{"compound": "a-SiO2 (4.1 OH/nm²)", "system": "reaction O-H* + MoCl5 → O-MoCl4* + HCl at a full inhibitor layer of ethanol (bound by EtOH + OH* → C2H5O* + H2O; 3.4 per nm²), 1.45 nm² cell, gas at 10 Pa", "method": "transition-state theory on HSE06-D3(BJ)//r2SCAN+rVV10", "remark": "not checked against measurements; one patch of a glass that a learned potential made; other bonds change too; the slab has a lower form; with estimated vibrations", "log₁₀ of the net reaction rate per surface site (s⁻¹) at 250 °C, side reactions ignored": -12.5, "log₁₀ of the net reaction rate per surface site (s⁻¹) at 400 °C, side reactions ignored": -9.8, "log₁₀ of the net reaction rate per surface site (s⁻¹) at 550 °C, side reactions ignored": -8.1}